Relaxed structures from a DFT study of an N vacancy near the interface of HfO2 on GaN(0001)

They can include metastable forms and reference structures, such as a clean host or a free molecule. Learned potentials proposed many of the starting structures, and made any amorphous part.

A periodic cell (Ga75H4Hf36N74O73, charge -1), relaxed in r2SCAN:
262
Lattice="11.4785 0 0 -0.4415 11.47 0 0.3635 -0.1144 23.3649" pbc="T T T"
N 6.71 0.524 0.069
N 0.534 1.588 0.143
N 8.892 2.683 0.074
N 5.688 3.53 0.051
N 2.396 3.963 0.127
N 10.873 4.757 0.106
N 10.237 7.909 0.1
N 1 10.224 0.12
N 7.086 8.795 0.165
N 4.203 9.396 0.21
N 7.917 5.76 0.329
N 9.337 11.014 0.319
N 3.637 1.008 0.353
Ga 4.168 4.659 0.613
Ga 1.166 5.464 0.689
Ga 0.604 8.305 0.713
Ga 8.855 9.154 0.704
Ga 8.479 0.926 0.784
Ga 5.352 1.729 0.819
Ga 10.699 2.957 0.791
Ga 7.486 3.906 0.776
Ga 9.766 6.158 0.818
Ga 5.892 10.164 0.799
Ga 2.797 10.592 0.764
Ga 2.186 2.213 0.899
Ga 6.577 7.082 1.037
Ga 4.081 7.587 1.038
Ga -0.328 11.383 0.981
N 8.469 0.818 2.75
N 4.428 4.662 2.662
N 1.353 5.377 2.718
N 0.52 8.431 2.736
N 8.909 9.2 2.73
N 5.371 1.607 2.765
N 2.261 2.297 2.831
N 10.675 3.046 2.772
N 7.563 3.877 2.752
N 9.786 6.146 2.781
N 5.838 10.033 2.785
N 2.739 10.706 2.76
N 0.079 -0.01 2.88
N 3.601 7.661 2.87
N 6.732 6.941 2.962
Ga 6.705 0.336 3.407
Ga 3.61 1.025 3.388
Ga 8.894 2.594 3.396
Ga 5.774 3.405 3.357
Ga 2.686 4.122 3.356
Ga 11.097 4.85 3.385
Ga 8.044 5.641 3.448
Ga 1.805 7.139 3.385
Ga 10.229 7.939 3.384
Ga 7.164 8.752 3.445
Ga 4.077 9.479 3.414
Ga 0.99 10.176 3.42
Ga 9.319 10.968 3.409
Ga 0.498 1.793 3.457
Ga 4.942 6.375 3.461
N 3.608 1.025 5.348
N 5.802 3.352 5.329
N 2.712 4.102 5.339
N 6.704 0.285 5.36
N 0.498 1.798 5.401
N 8.901 2.567 5.368
N 11.101 4.851 5.365
N 8.029 5.623 5.407
N 4.927 6.385 5.405
N 1.826 7.144 5.365
N 10.22 7.919 5.366
N 7.145 8.706 5.404
N 4.06 9.443 5.373
N 0.96 10.194 5.384
N 9.332 10.968 5.371
Ga 11.543 0.002 5.996
Ga 8.466 0.777 6.007
Ga 5.375 1.555 5.958
Ga 2.281 2.307 5.964
Ga 10.662 3.081 6.027
Ga 7.572 3.838 5.994
Ga 4.475 4.603 5.99
Ga 1.385 5.362 5.998
Ga 9.794 6.136 6.018
Ga 6.699 6.912 6.013
Ga 3.591 7.661 6
Ga 0.503 8.41 6.012
Ga 8.908 9.191 6.037
Ga 5.817 9.969 6.013
Ga 2.729 10.711 5.992
N 5.389 1.52 7.905
N 2.284 2.291 7.917
N 4.492 4.592 7.936
N 2.722 10.697 7.942
N 11.54 0.006 7.954
N 8.469 0.746 7.966
N 10.672 3.071 8.007
N 7.585 3.819 7.952
N 1.385 5.35 7.975
N 9.784 6.122 7.988
N 6.685 6.899 7.983
N 3.586 7.649 7.968
N 0.49 8.4 7.978
N 8.901 9.18 7.998
N 5.808 9.939 7.964
Ga 3.624 1.021 8.529
Ga 5.809 3.296 8.54
Ga 2.733 4.066 8.546
Ga 6.694 0.243 8.592
Ga 0.537 1.773 8.591
Ga 8.893 2.525 8.585
Ga 11.1 4.867 8.647
Ga 8.008 5.613 8.592
Ga 4.912 6.375 8.598
Ga 1.825 7.137 8.605
Ga 7.131 8.685 8.647
Ga 4.049 9.431 8.599
Ga 0.945 10.2 8.559
Ga 9.355 10.953 8.645
Ga 10.201 7.9 8.657
N 6.701 0.212 10.54
N 3.648 1.011 10.453
N 5.816 3.265 10.466
N 2.771 4.039 10.482
N 7.982 5.592 10.547
N 0.938 10.2 10.494
N 0.566 1.772 10.569
N 8.893 2.488 10.557
N 4.883 6.362 10.569
N 1.801 7.121 10.589
N 10.185 7.886 10.621
N 7.118 8.687 10.604
N 4.034 9.424 10.556
N 9.376 10.944 10.612
N 11.106 4.866 10.666
Ga 2.376 2.268 11.124
Ga 10.672 3.034 11.081
Ga 7.551 3.787 11.065
Ga 4.528 4.536 11.138
Ga 1.478 5.28 11.142
Ga 0.472 8.451 11.121
Ga 2.708 10.725 11.081
Ga 11.582 -0.02 11.246
Ga 8.44 0.676 11.185
Ga 5.395 1.502 11.166
Ga 6.67 6.899 11.159
Ga 3.567 7.662 11.193
Ga 9.699 6.126 11.324
Ga 5.771 9.95 11.286
Ga 8.88 9.169 11.36
O 10.583 2.784 12.929
O 7.519 3.65 12.931
O 2.101 5.257 12.936
H 8.858 9.256 12.911
O 2.507 11.004 12.867
O 5.365 1.276 12.965
O 2.521 2.337 13.005
O 4.824 4.216 12.959
O 6.415 6.875 13
O 0.628 8.611 12.99
O 0.336 0.05 13.114
O 8.298 0.587 13.113
O 9.228 6.225 13.101
O 3.391 7.856 13.077
O 5.646 9.915 13.144
Hf 8.813 2.434 13.928
Hf 1.537 7.019 13.885
Hf 0.693 1.901 13.962
Hf 6.471 5.081 14.106
Hf 3.928 0.803 14.168
Hf 5.124 8.004 14.197
Hf 1.227 10.167 14.335
Hf 3.37 4.316 14.369
O 4.736 6.016 14.636
O 11.438 5.953 14.659
Hf 6.889 11.027 14.656
Hf 9.446 6.149 15.039
O 6.8 8.953 14.987
O 1.483 3.423 15.078
O 8.934 4.088 15.076
O 1.873 0.805 15.172
O 3.078 10.425 15.168
O 10.454 1.777 15.336
O 2.433 5.905 15.401
O 3.97 2.492 15.457
O 1.443 8.267 15.459
O 5.578 0.349 15.559
O 7.765 1.678 15.555
O 7.449 6.329 15.632
O 6.031 4.059 15.78
O 11.317 10.136 15.78
O 8.523 10.642 15.891
O 4.274 8.327 16.126
Hf 0.705 4.877 16.291
O 9.7 7.879 16.285
Hf 10.682 0.126 16.666
Hf 6.02 2.178 16.729
Hf 7.79 8.722 16.688
Hf 9.369 3.102 16.928
O 10.05 5.203 16.873
Hf 4.185 10.329 16.859
Hf 2.473 2.113 17.032
Hf 2.984 7.042 17.037
O 6.221 10.096 17.143
O 2.468 4.267 17.248
Hf 0.035 8.554 17.173
O 4.627 5.79 17.303
O 11.45 3.397 17.423
Hf 6.644 5.435 17.443
O 0.792 6.535 17.448
O 0.845 1.05 17.593
O 7.532 3.444 17.613
O 3.536 0.454 17.704
O 2.092 8.85 17.856
O 9.765 1.392 18.025
O 6.769 7.475 17.971
O 4.405 2.715 18.115
O 10.62 10.156 18.169
O 6.16 0.877 18.363
O 8.192 9.473 18.67
Hf 3.801 4.575 18.764
Hf 10.397 5.718 18.842
O 8.443 5.904 18.763
O 4.392 9.903 18.88
O 3.044 6.581 19.12
O 10.782 7.689 19.124
Hf 11.509 2.232 19.16
Hf 6.394 10.506 19.166
O 2.009 2.834 19.282
O 5.844 4.803 19.251
O 10.109 3.78 19.504
Hf 4.336 0.993 19.654
Hf 2.789 8.96 19.744
Hf 7.783 7.552 19.822
Hf 9.676 10.394 19.932
O 11.4 0.531 20.304
O 8.399 0.095 20.406
O 2.36 10.774 20.354
O 6.444 8.928 20.524
O 5.561 2.403 20.704
O 5.753 -0.018 20.767
O 3.841 4.486 20.862
O 9.107 8.628 20.922
O 1.327 5.195 20.98
O 10.018 5.926 21.009
O 1.486 7.937 21.037
O 4.064 8.04 20.966
O 7.922 3.392 21.22
Hf 6.094 4.311 21.179
O 11.188 9.835 21.243
O 2.919 1.514 21.269
O 11.569 2.837 21.253
Hf 2.869 6.39 21.344
O 6.792 6.396 21.26
Hf 10.953 7.787 21.323
Hf 7.147 1.285 21.452
Hf 2.045 3.362 21.475
Hf 1.419 -0.04 21.631
Hf 9.959 3.956 21.623
Hf 5.685 7.998 22.135
H 3.938 0.999 22.7
H 8.155 5.867 22.703
H 9.788 10.919 22.671
N 4.216 6.2 22.966

A periodic cell (Ga75H4Hf36N74O73, charge -2, net moment 1 μB), relaxed in r2SCAN:
262
Lattice="11.4785 0 0 -0.4415 11.47 0 0.3635 -0.1144 23.3649" pbc="T T T"
N 6.712 0.523 0.072
N 8.926 2.659 0.095
N 5.748 3.569 0.057
N 2.52 3.902 0.092
N 10.872 4.697 0.071
N 0.994 10.398 0.082
N 0.539 1.681 0.167
N 10.37 7.936 0.151
N 7.09 8.779 0.215
N 4.207 9.47 0.227
N 8.057 5.732 0.288
N 9.34 11.013 0.319
N 3.685 1.062 0.389
Ga 1.2 5.399 0.472
Ga 4.236 4.705 0.653
Ga 8.903 9.151 0.732
Ga 8.476 0.921 0.781
Ga 5.393 1.773 0.828
Ga 10.708 2.965 0.834
Ga 7.544 3.899 0.766
Ga 9.885 6.159 0.813
Ga 0.76 8.511 0.758
Ga 5.888 10.176 0.832
Ga 2.81 10.69 0.759
Ga 2.213 2.223 0.924
Ga 3.178 7.856 0.908
Ga 0.103 0.013 0.967
Ga 6.726 7.008 0.977
N 1.352 5.415 2.645
N 7.573 3.893 2.75
N 4.434 4.672 2.675
N 8.9 9.216 2.741
N 8.47 0.834 2.755
N 5.385 1.634 2.779
N 10.675 3.075 2.803
N 9.79 6.168 2.778
N 3.573 7.704 2.831
N 0.494 8.482 2.79
N 5.831 10.059 2.802
N 2.727 10.747 2.765
N 0.07 0.025 2.877
N 2.262 2.327 2.853
N 6.704 6.946 2.89
Ga 2.672 4.165 3.334
Ga 6.707 0.359 3.418
Ga 3.619 1.058 3.395
Ga 8.896 2.611 3.404
Ga 5.782 3.432 3.364
Ga 11.119 4.882 3.37
Ga 8.04 5.656 3.431
Ga 4.894 6.427 3.376
Ga 1.786 7.166 3.391
Ga 10.225 7.961 3.394
Ga 7.144 8.76 3.42
Ga 4.06 9.491 3.393
Ga 0.981 10.22 3.441
Ga 9.319 10.987 3.413
Ga 0.499 1.82 3.47
N 5.803 3.374 5.334
N 2.702 4.129 5.33
N 6.702 0.304 5.37
N 3.608 1.05 5.356
N 0.494 1.817 5.414
N 8.897 2.584 5.377
N 11.098 4.874 5.362
N 8.021 5.645 5.39
N 4.917 6.414 5.355
N 1.811 7.161 5.373
N 10.207 7.937 5.378
N 7.135 8.716 5.385
N 4.05 9.468 5.365
N 0.953 10.224 5.402
N 9.328 10.985 5.377
Ga 11.535 0.025 6.011
Ga 8.462 0.795 6.014
Ga 5.374 1.577 5.963
Ga 2.28 2.333 5.961
Ga 10.658 3.104 6.027
Ga 7.57 3.861 5.992
Ga 4.47 4.636 5.964
Ga 1.377 5.382 6.003
Ga 9.787 6.153 6.015
Ga 6.681 6.926 5.996
Ga 3.585 7.681 5.979
Ga 0.492 8.433 6.012
Ga 8.895 9.206 6.035
Ga 5.808 9.983 6.001
Ga 2.726 10.734 5.995
N 5.384 1.536 7.909
N 2.278 2.307 7.916
N 4.488 4.61 7.919
N 2.716 10.713 7.946
N 11.531 0.022 7.967
N 8.464 0.762 7.973
N 10.666 3.087 8.01
N 7.584 3.836 7.95
N 1.376 5.363 7.979
N 9.777 6.135 7.988
N 6.679 6.912 7.971
N 3.579 7.664 7.953
N 0.481 8.416 7.981
N 8.893 9.195 7.999
N 5.803 9.955 7.957
Ga 3.616 1.038 8.53
Ga 5.806 3.315 8.534
Ga 2.731 4.081 8.539
Ga 6.689 0.257 8.596
Ga 0.532 1.792 8.598
Ga 8.889 2.54 8.592
Ga 8.002 5.628 8.596
Ga 4.904 6.391 8.585
Ga 1.819 7.153 8.599
Ga 7.122 8.699 8.64
Ga 4.043 9.444 8.594
Ga 0.939 10.213 8.564
Ga 11.092 4.88 8.656
Ga 10.192 7.912 8.66
Ga 9.346 10.967 8.655
N 6.694 0.225 10.545
N 3.638 1.023 10.452
N 5.818 3.277 10.46
N 2.77 4.047 10.473
N 0.93 10.205 10.499
N 0.561 1.784 10.575
N 8.889 2.496 10.562
N 7.979 5.601 10.553
N 4.876 6.376 10.554
N 1.794 7.127 10.58
N 10.175 7.89 10.627
N 7.11 8.701 10.595
N 4.028 9.434 10.55
N 9.366 10.956 10.621
N 11.098 4.874 10.676
Ga 2.371 2.28 11.132
Ga 10.664 3.042 11.101
Ga 7.551 3.792 11.084
Ga 4.527 4.55 11.124
Ga 1.474 5.286 11.135
Ga 6.663 6.912 11.145
Ga 0.466 8.454 11.129
Ga 2.703 10.734 11.082
Ga 8.431 0.688 11.209
Ga 5.384 1.517 11.166
Ga 3.558 7.671 11.188
Ga 11.577 -0.011 11.251
Ga 5.763 9.962 11.287
Ga 9.69 6.133 11.351
Ga 8.871 9.178 11.361
O 10.575 2.779 12.943
O 4.834 4.225 12.935
O 2.096 5.239 12.926
H 8.847 9.251 12.911
O 2.505 10.999 12.866
O 5.329 1.297 12.959
O 2.515 2.357 13.012
O 7.543 3.65 12.95
O 6.421 6.892 12.979
O 0.619 8.583 12.997
O 0.333 0.048 13.112
O 8.282 0.588 13.134
O 9.227 6.2 13.136
O 3.377 7.848 13.064
O 5.635 9.919 13.142
Hf 1.524 6.984 13.893
Hf 0.684 1.893 13.984
Hf 8.816 2.419 13.988
Hf 6.477 5.099 14.087
Hf 3.916 0.798 14.183
Hf 5.121 8.019 14.173
Hf 3.38 4.292 14.35
Hf 1.234 10.149 14.341
O 4.738 6.026 14.611
O 11.444 5.92 14.683
Hf 6.887 11.017 14.697
O 6.809 8.933 14.976
O 1.517 3.391 15.123
O 8.962 4.055 15.145
Hf 9.457 6.109 15.083
O 1.872 0.773 15.151
O 3.083 10.406 15.16
O 10.458 1.732 15.329
O 2.436 5.836 15.405
O 5.563 0.354 15.544
O 3.967 2.497 15.482
O 1.492 8.235 15.451
O 7.761 1.653 15.594
O 7.45 6.306 15.628
O 6.033 4.043 15.729
O 11.322 10.094 15.784
O 8.523 10.603 15.892
O 4.302 8.338 16.089
Hf 0.717 4.845 16.341
O 9.688 7.838 16.312
Hf 10.672 0.088 16.658
Hf 5.958 2.185 16.73
Hf 7.776 8.686 16.691
O 10.097 5.155 16.933
Hf 4.178 10.332 16.865
Hf 9.353 3.094 17.03
Hf 2.983 7.09 16.965
Hf 2.429 2.126 17.067
O 6.219 10.103 17.116
Hf 0.047 8.54 17.214
O 4.56 5.715 17.253
O 11.516 3.273 17.387
O 2.386 4.262 17.419
Hf 6.545 5.412 17.415
O 0.804 6.546 17.429
O 0.841 0.939 17.576
O 7.485 3.455 17.633
O 3.575 0.487 17.653
O 2.059 8.892 17.83
O 6.719 7.436 17.941
O 9.764 1.349 18.038
O 4.441 2.825 18.14
O 10.544 10.122 18.173
O 6.105 0.845 18.337
O 8.116 9.422 18.695
O 4.385 9.755 18.842
Hf 3.7 4.72 18.898
Hf 10.406 5.742 18.89
O 8.477 5.943 18.852
O 3.165 6.782 19
Hf 11.531 2.14 19.141
O 10.861 7.7 19.145
O 2.166 2.407 19.242
Hf 6.315 10.466 19.183
O 5.826 4.922 19.267
O 10.121 3.714 19.425
Hf 4.292 1.145 19.578
Hf 2.81 8.815 19.737
Hf 7.637 7.542 19.842
Hf 9.623 10.318 19.939
O 2.273 10.651 20.304
O 8.349 0.023 20.408
O 11.285 0.513 20.352
O 1.863 4.943 20.364
O 5.607 2.421 20.645
O 6.344 8.912 20.587
O 5.677 0.001 20.722
O 9.075 8.505 20.903
O 10.259 5.813 21.033
Hf 6.186 4.318 21.146
O 4.075 4.498 21.052
O 1.475 7.751 21.065
O 4.003 7.944 21.118
O 0.223 2.899 21.175
O 7.992 3.299 21.202
O 11.16 9.788 21.239
O 2.989 1.424 21.343
O 6.806 6.374 21.338
Hf 7.111 1.237 21.424
Hf 10.97 7.763 21.366
Hf 2.195 3.261 21.484
Hf 1.424 -0.104 21.577
Hf 10.009 3.864 21.616
Hf 2.881 6.299 21.594
Hf 5.635 7.986 22.289
H 3.96 1.038 22.735
H 8.264 5.837 22.667
H 9.791 10.928 22.671
N 4.378 6.337 23.196

A periodic cell (Ga75H4Hf36N74O73, charge +3), relaxed in HSE06:
262
Lattice="11.4785 0 0 -0.4415 11.47 0 0.3635 -0.1144 23.3649" pbc="T T T"
N 10.299 7.915 0.047
N 0.993 10.341 0.049
N 6.743 0.464 0.069
N 8.992 2.701 0.149
N 5.796 3.483 0.108
N 2.612 4.126 0.139
N 11.135 4.793 0.102
N 0.644 1.803 0.152
N 8.067 5.676 0.23
N 4.912 6.495 0.207
O 1.908 7.078 0.24
N 7.026 8.678 0.165
N 4.178 9.428 0.189
N 9.374 11.027 0.243
N 3.678 1.088 0.277
Ga 0.51 8.566 0.718
Ga 8.847 9.154 0.664
Ga 2.825 10.691 0.719
Ga 8.504 0.927 0.786
Ga 5.428 1.718 0.841
Ga 7.547 3.858 0.823
Ga 4.447 4.676 0.756
Ga 9.891 6.146 0.785
Ga 5.865 10.118 0.823
Ga 0.133 0.075 0.912
Ga 10.73 3.045 0.888
Ga 2.338 2.299 0.98
Ga 1.311 5.291 0.952
Ga 6.701 6.922 0.967
Ga 3.683 7.755 0.975
N 8.502 0.827 2.733
N 4.476 4.648 2.744
N 9.822 6.152 2.737
N 0.55 8.464 2.671
N 8.923 9.205 2.665
N 2.757 10.747 2.708
N 0.104 0.04 2.807
N 5.407 1.602 2.77
N 10.715 3.086 2.817
N 7.605 3.878 2.771
N 1.398 5.401 2.834
N 5.858 10.032 2.772
N 2.313 2.337 2.861
N 6.713 6.918 2.854
N 3.606 7.7 2.856
Ga 6.743 0.33 3.41
Ga 3.656 1.036 3.419
Ga 8.928 2.594 3.424
Ga 5.824 3.392 3.406
Ga 8.063 5.647 3.437
Ga 1.83 7.198 3.439
Ga 10.246 7.953 3.358
Ga 7.173 8.736 3.4
Ga 4.089 9.509 3.414
Ga 1.01 10.228 3.396
Ga 9.351 10.978 3.38
Ga 0.536 1.817 3.479
Ga 2.753 4.135 3.461
Ga 11.108 4.878 3.463
Ga 4.934 6.401 3.451
N 6.733 0.286 5.348
N 5.833 3.354 5.35
N 10.247 7.931 5.32
N 7.166 8.7 5.347
N 0.981 10.211 5.343
N 9.364 10.973 5.33
N 3.632 1.034 5.353
N 0.531 1.808 5.401
N 8.934 2.572 5.372
N 2.737 4.114 5.39
N 11.121 4.868 5.397
N 8.05 5.64 5.377
N 4.942 6.405 5.381
N 1.84 7.168 5.375
N 4.073 9.462 5.356
Ga 11.566 0.01 5.99
Ga 8.495 0.777 5.996
Ga 5.405 1.553 5.966
Ga 2.309 2.311 5.995
Ga 10.69 3.084 6.042
Ga 7.605 3.848 5.994
Ga 4.512 4.62 6.005
Ga 1.408 5.383 6.028
Ga 9.809 6.159 6.018
Ga 6.714 6.921 6
Ga 3.614 7.681 6.003
Ga 0.516 8.437 6.01
Ga 8.925 9.197 6
Ga 5.841 9.968 5.988
Ga 2.745 10.722 5.997
N 11.567 0.01 7.938
N 8.495 0.748 7.948
N 5.405 1.519 7.898
N 2.307 2.295 7.933
N 7.611 3.825 7.942
N 4.512 4.6 7.938
N 5.827 9.935 7.933
N 2.736 10.704 7.939
N 10.701 3.072 8.008
N 1.407 5.361 7.982
N 9.803 6.135 7.971
N 6.699 6.903 7.954
N 3.601 7.654 7.957
N 0.508 8.412 7.963
N 8.919 9.181 7.954
Ga 3.645 1.024 8.535
Ga 5.827 3.297 8.518
Ga 2.752 4.074 8.549
Ga 6.713 0.241 8.555
Ga 0.563 1.772 8.592
Ga 8.92 2.527 8.563
Ga 11.12 4.875 8.632
Ga 8.025 5.626 8.563
Ga 4.93 6.384 8.585
Ga 1.84 7.149 8.601
Ga 10.22 7.914 8.636
Ga 7.153 8.685 8.61
Ga 4.066 9.434 8.578
Ga 0.962 10.203 8.561
Ga 9.382 10.948 8.61
N 5.826 3.26 10.443
N 6.714 0.208 10.499
N 3.665 1.015 10.463
N 8.92 2.492 10.545
N 2.78 4.042 10.491
N 7.996 5.602 10.51
N 4.042 9.42 10.536
N 0.952 10.193 10.499
N 0.595 1.768 10.575
N 11.126 4.867 10.643
N 4.893 6.365 10.552
N 1.812 7.119 10.586
N 10.206 7.896 10.595
N 7.137 8.679 10.565
N 9.405 10.937 10.571
Ga 10.705 3.039 11.047
Ga 7.564 3.798 10.989
Ga 8.464 0.664 11.094
Ga 5.422 1.497 11.144
Ga 2.397 2.273 11.127
Ga 4.545 4.537 11.1
Ga 1.487 5.286 11.129
Ga 6.682 6.899 11.122
Ga 0.487 8.443 11.124
Ga 2.723 10.722 11.058
Ga 11.597 -0.022 11.232
Ga 3.574 7.66 11.173
Ga 5.789 9.938 11.21
Ga 9.72 6.132 11.26
Ga 8.894 9.17 11.318
O 10.631 2.787 12.911
O 7.493 3.653 12.857
O 4.794 4.195 12.937
H 8.835 9.283 12.879
O 2.491 11.012 12.851
O 8.331 0.573 13.019
O 5.393 1.244 12.954
O 2.071 5.226 12.974
O 9.276 6.24 13.034
O 6.387 6.84 12.969
O 0.647 8.564 13.016
O 0.344 0.053 13.122
O 2.541 2.361 13.057
O 3.372 7.831 13.072
O 5.666 9.894 13.075
Hf 8.815 2.444 13.758
Hf 1.526 6.978 13.931
Hf 0.71 1.891 13.965
Hf 6.435 5.052 14.043
Hf 3.935 0.775 14.127
Hf 5.1 7.96 14.157
Hf 3.35 4.294 14.332
Hf 1.232 10.154 14.309
Hf 6.875 10.973 14.463
O 4.688 5.994 14.621
O 11.441 5.918 14.713
O 6.772 8.938 14.936
O 8.909 4.054 14.95
Hf 9.421 6.152 14.955
O 3.088 10.405 15.13
O 1.834 0.753 15.195
O 10.464 1.796 15.343
O 1.504 3.329 15.256
O 7.765 1.668 15.413
O 5.621 0.269 15.458
O 4.029 2.41 15.541
O 2.402 5.8 15.502
O 7.411 6.234 15.548
O 1.458 8.21 15.524
O 5.957 4.016 15.727
O 11.307 10.089 15.756
O 8.521 10.646 15.817
O 4.248 8.317 16.119
O 9.646 7.876 16.19
Hf 0.673 4.859 16.382
Hf 6.118 2.098 16.523
Hf 10.631 0.065 16.563
Hf 7.769 8.728 16.614
Hf 9.315 3.103 16.75
O 9.934 5.166 16.766
Hf 4.202 10.336 16.814
Hf 2.479 2.08 16.988
Hf 2.943 7.093 17.018
Hf -0.04 8.507 17.145
O 6.229 10.075 17.137
Hf 6.56 5.361 17.363
O 4.519 5.718 17.354
O 7.518 3.347 17.463
O 0.661 6.509 17.526
O 2.255 4.155 17.559
O 3.455 0.346 17.66
O 0.79 1.267 17.739
O 11.233 3.616 17.771
O 9.649 1.327 17.944
O 6.828 7.391 17.862
O 1.917 8.795 17.963
O 10.58 10.157 18.116
O 5.948 0.866 18.241
O 3.772 2.626 18.609
O 8.177 9.42 18.623
Hf 10.251 5.46 18.796
O 8.295 5.671 18.764
O 4.35 9.706 18.809
Hf 3.71 4.692 18.946
O 5.801 4.47 19.089
O 3.081 6.729 19.104
O 10.276 7.519 19.086
Hf 6.346 10.421 19.131
Hf 11.069 2.08 19.166
Hf 4.247 0.905 19.578
O 9.738 3.614 19.611
Hf 7.906 7.484 19.648
Hf 2.825 8.766 19.751
Hf 9.607 10.29 19.889
O 8.32 0.008 20.325
O 11.194 0.466 20.424
O 6.405 8.767 20.354
O 2.482 10.662 20.423
O 1.925 4.67 20.579
O 5.27 11.339 20.684
O 5.431 2.304 20.826
O 2.491 1.593 20.936
O 1.362 7.544 20.949
O 11.348 9.657 20.91
Hf 6.151 4.231 21.029
O 4.313 5.027 21.04
O 10.15 5.759 21.006
O 9.038 8.654 21.01
O 11.398 2.843 21.172
O 6.931 6.345 21.163
Hf 10.846 7.691 21.239
O 7.887 3.117 21.274
O 3.955 7.853 21.26
Hf 7.051 1.151 21.433
Hf 0.958 11.26 21.469
Hf 9.765 3.849 21.648
Hf 2.787 6.256 21.576
Hf 1.737 3.158 21.86
Hf 5.827 7.936 22.043
H 4.035 1.097 22.632
H 8.231 5.815 22.62
H 9.755 11 22.596
